PBEsol on HSE06 bands + SOC predicts that Y2ScInN4 (Cmmm) (at 2.5 GPa) has a direction-averaged μ_e at 300 K of 279.0 cm² V⁻¹ s⁻¹.

PBEsol on HSE06 bands + SOC predicts that InSc2YN4 (#119) ((001)-plane biaxial strain: -1.6%) has a direction-averaged μ_e at 300 K of 291.3 cm² V⁻¹ s⁻¹, a mean electron mobility in the plane of strain at 300 K of 404.1 cm² V⁻¹ s⁻¹, an electron mobility μ_e normal to the strain plane at 300 K of 65.52 cm² V⁻¹ s⁻¹, an isotropically averaged hole mobility (T = 300 K) of 128.8 cm² V⁻¹ s⁻¹, a mean mobility of holes parallel to the strained plane at 300 K of 192.2 cm² V⁻¹ s⁻¹ and a μ_p normal to the strained plane at 300 K of 2.070 cm² V⁻¹ s⁻¹.

PBEsol on HSE06 bands + SOC predicts that KNa2Sb (R3m) has a direction-averaged μ_e at 300 K of 424.8 cm² V⁻¹ s⁻¹, an electron mobility perpendicular to the c axis at 300 K of 445.6 cm² V⁻¹ s⁻¹, an electron mobility along the c axis at 300 K of 383.1 cm² V⁻¹ s⁻¹, an isotropically averaged hole mobility (T = 300 K) of 27.91 cm² V⁻¹ s⁻¹, a μ_h in the basal plane at 300 K of 41.07 cm² V⁻¹ s⁻¹ and a μ_h along c at 300 K of 1.580 cm² V⁻¹ s⁻¹.

PBEsol on HSE06 bands + SOC predicts that 2H-WTe2 (P63/mmc) (remark: doubtful) has a direction-averaged μ_e at 300 K of 128.9 cm² V⁻¹ s⁻¹, an electron mobility perpendicular to the c axis at 300 K of 137.8 cm² V⁻¹ s⁻¹, an electron mobility along the c axis at 300 K of 111.1 cm² V⁻¹ s⁻¹, an isotropically averaged hole mobility (T = 300 K) of 693.0 cm² V⁻¹ s⁻¹ and a μ_h in the basal plane at 300 K of 948.0 cm² V⁻¹ s⁻¹.

PBEsol on HSE06 bands + SOC predicts that AlB3N4 (#8) (uniaxial strain ε = -0.8% along [100]) (remark: doubtful) has a direction-averaged μ_e at 300 K of 56.19 cm² V⁻¹ s⁻¹ and a μ_n (⊥ stress, avg., 300 K) of 51.85 cm² V⁻¹ s⁻¹.

PBEsol on HSE06 bands + SOC gives Al2InBN4 (#111) ((001)-plane biaxial strain: +3%) a direction-averaged μ_e at 300 K of 732.8 cm² V⁻¹ s⁻¹, a mean electron mobility in the plane of strain at 300 K of 823.5 cm² V⁻¹ s⁻¹, an electron mobility μ_e normal to the strain plane at 300 K of 551.4 cm² V⁻¹ s⁻¹, an isotropically averaged hole mobility (T = 300 K) of 199.0 cm² V⁻¹ s⁻¹, a mean mobility of holes parallel to the strained plane at 300 K of 121.9 cm² V⁻¹ s⁻¹ and a μ_p normal to the strained plane at 300 K of 353.2 cm² V⁻¹ s⁻¹.

PBEsol on HSE06 bands + SOC predicts that GeSi3 (#156) ((0001)-plane biaxial strain: +2.4%) has a direction-averaged μ_e at 300 K of 648.0 cm² V⁻¹ s⁻¹ and a mean electron mobility in the plane of strain at 300 K of 885.4 cm² V⁻¹ s⁻¹.

PBEsol on HSE06 bands + SOC gives AlBN2 (#156) a direction-averaged μ_e at 300 K of 138.8 cm² V⁻¹ s⁻¹, an electron mobility perpendicular to the c axis at 300 K of 99.10 cm² V⁻¹ s⁻¹ and an electron mobility along the c axis at 300 K of 218.3 cm² V⁻¹ s⁻¹.

PBEsol on HSE06 bands + SOC gives IrCa2H5 (#107) a direction-averaged μ_e at 300 K of 39.06 cm² V⁻¹ s⁻¹, an electron mobility perpendicular to the c axis at 300 K of 35.33 cm² V⁻¹ s⁻¹ and an electron mobility along the c axis at 300 K of 46.51 cm² V⁻¹ s⁻¹.

PBEsol on HSE06 bands + SOC predicts that SiP (#166) has a direction-averaged μ_e at 300 K of 196.9 cm² V⁻¹ s⁻¹, an electron mobility perpendicular to the c axis at 300 K of 195.9 cm² V⁻¹ s⁻¹ and an electron mobility along the c axis at 300 K of 198.9 cm² V⁻¹ s⁻¹.

PBEsol on HSE06 bands + SOC gives SiTe (#36) ((010)-plane biaxial strain: -1%) a direction-averaged μ_e at 300 K of 396.1 cm² V⁻¹ s⁻¹, a mean electron mobility in the plane of strain at 300 K of 381.0 cm² V⁻¹ s⁻¹, an electron mobility μ_e normal to the strain plane at 300 K of 426.3 cm² V⁻¹ s⁻¹, an isotropically averaged hole mobility (T = 300 K) of 16.97 cm² V⁻¹ s⁻¹, a mean mobility of holes parallel to the strained plane at 300 K of 19.25 cm² V⁻¹ s⁻¹ and a μ_p normal to the strained plane at 300 K of 12.41 cm² V⁻¹ s⁻¹.

PBEsol on HSE06 bands + SOC gives AlInN2 (#156) ((11-20)-plane biaxial strain: +1%) a direction-averaged μ_e at 300 K of 1050 cm² V⁻¹ s⁻¹, a mean electron mobility in the plane of strain at 300 K of 1062 cm² V⁻¹ s⁻¹, an electron mobility μ_e normal to the strain plane at 300 K of 1026 cm² V⁻¹ s⁻¹, an isotropically averaged hole mobility (T = 300 K) of 55.62 cm² V⁻¹ s⁻¹, a mean mobility of holes parallel to the strained plane at 300 K of 24.09 cm² V⁻¹ s⁻¹ and a μ_p normal to the strained plane at 300 K of 118.7 cm² V⁻¹ s⁻¹.